CdI2-type HfS2 (+1% [0001] uniaxial strain) was studied in r²SCAN+D3(BJ), where its theoretical direct gap E_g,dir equals 2.256 eV.
Within HSE, BiO8SbSc2 (Cmmm) is found to have a theoretical direct gap E_g,dir of 2.067 eV.
Mg2Pb5S5Se2 (Cm) (-2% [010] uniaxial strain) was studied in r²SCAN, where its theoretical direct gap E_g,dir equals 1.089 eV.
LuInPbCl6 (P312) was studied in GGA-PBEsol, where its theoretical direct gap E_g,dir equals 3.548 eV.
ordered Si0.5Ge0.4Sn0.1 (Imm2) (pressurized to 4 GPa) was studied in evGW0@r²SCAN, where its theoretical direct gap E_g,dir equals 0.519 eV.
Li2MgSiTe4 (I-42m) was studied in HSEsol, where its theoretical direct gap E_g,dir equals 2.205 eV and its median photon energy of the optical transitions equals 5.868 eV.
Within HSE06+D3(BJ), C2P2O6S2 (C2/c) (at 6 GPa) is found to have a theoretical direct gap E_g,dir of 2.765 eV and a hole effective mass m_h* harmonically averaged over directions of 0.972 m₀.
Within r²SCAN50, Br6HfHg3Se2 (P2_1/c) is found to have a theoretical direct gap E_g,dir of 5.707 eV.